Computed values

We ran r2SCAN on HSE06 geometries on gallium-site iron complexed with gallium-site silicon in wurtzite gallium mononitride [P63mc] (charge +1, spin 5/2, about C1 symmetry, nucleus: Ga with 4 N at 1.93 to 2.01 Å, 3.15 Å from the atom with the most spin) (remark: the isotropic part lacks core polarization; in a test radical the isotropic part was over 25% off the all-electron value) and found that its isotropic ⁶⁹Ga hyperfine coupling a is 8.32 MHz and its axial ⁶⁹Ga hyperfine coupling b (A∥ = a + 2b) is 1.04 MHz.